formula, case, method, remark, defect relaxation volume [Å³]
silver, "gold-vacancy complex (v_Ag–Au_Ag), in the lowest form on its migration path", RPBE, a rival form or path lies close; the same calculation in PBEsol missed its lab check, -5.3